Simulation summary

formula	case	theory	remark	¹⁷O quadrupole coupling C_Q (eQV_zz/h) [MHz]
amorphous InGaZnO4 of low density (5.53 g/cm³)	O atom (bonded to 2 In and 2 Zn at 1.91 to 2.27 Å), defect-free, quenched sample 4	HSE06 on r²SCAN geometries	such values missed their lab check; a learned potential made the glass	3.64